HSE06 predicts that Sr7Ni2O12 (R32) has a formation energy of -2.00 eV/atom.
r2SCAN+U gives Fe2AgF7 (Cmc21, no. 36) a formation energy of -2.35 eV/atom.
r2SCAN+rVV10 predicts that YCa2F7 (I4/mmm, no. 139) has a formation energy of -4.28 eV/atom.
r²SCAN gives AlCr3B4 (Pmmm, no. 47) a formation energy of -0.38 eV/atom.
r2SCAN+U predicts that V4O5F (C2, no. 5) has a formation energy of -2.53 eV/atom.
r²SCAN predicts that BeCuPt5 (P4/mmm, no. 123) has a formation energy of -0.23 eV/atom.
PBE gives MnBe (Pm-3m) a formation energy of -0.08 eV/atom.
r²SCAN gives Zr6FeTe2 (P-62m) a formation energy of -0.55 eV/atom.